Computed values

With r²SCAN, against HSE06's band edges, we obtain for Cu on Si's site in Zn2SiO4 [Pbca] a donor ionization energy of 3.70 eV, an acceptor ionisation energy (E_A − E_V) of 2.07 eV and a deepest defect level measured from the nearest band edge of 2.07 eV.

Calculations on the point defect Naᵢ in Ag₂CdGeTe₃Se [Cm, no. 8] with a hydrogen-like model (on r²SCAN+rVV10's band mass) (remark: a hydrogen-like estimate) yield a donor ionization energy of 0.01 eV and a deepest defect level measured from the nearest band edge of 0.01 eV.

With r²SCAN, against HSE06's band edges, we obtain for the point defect Feᵢ in La₃GaO₆ [Cmc2₁, no. 36] a donor ionization energy of 1.86 eV, an acceptor ionisation energy (E_A − E_V) of 3.62 eV and a deepest defect level measured from the nearest band edge of 2.22 eV.

With r²SCAN, against HSE06's band edges, we obtain for the point defect Znᵢ in Sr₂Hf₃O₈ [C2/m, no. 12] a donor ionization energy of 1.79 eV, an acceptor ionisation energy (E_A − E_V) of 5.25 eV and a deepest defect level measured from the nearest band edge of 1.79 eV.

Calculations on Ru on Ta's site in Ta3O6N [Cm] with r²SCAN, against HSE06's band edges yield a donor ionization energy of 2.35 eV, an acceptor ionisation energy (E_A − E_V) of 1.88 eV and a deepest defect level measured from the nearest band edge of 1.44 eV.

Calculations on the point defect Pdᵢ in Bi₂OS₂ [P4/nmm, no. 129] with r²SCAN+rVV10, against HSE06's band edges yield a donor ionization energy of 0.88 eV and a deepest defect level measured from the nearest band edge of 0.41 eV.

Calculations on the point defect As(S) in AgGaTeS [Cc, no. 9] with r²SCAN+rVV10, against HSE06's band edges yield a donor ionization energy of 1.53 eV, an acceptor ionisation energy (E_A − E_V) of 0.60 eV, a deepest defect level measured from the nearest band edge of 0.60 eV, a defect-related photoluminescence (PL) peak energy of 0.89 eV and a classical barrier for nonradiative carrier capture of 1.49 eV.

Calculations on interstitial O in MgF2 [Pbcn] with r²SCAN, against HSE06's band edges yield a donor ionization energy of 7.89 eV, an acceptor ionisation energy (E_A − E_V) of 4.98 eV and a deepest defect level measured from the nearest band edge of 4.68 eV.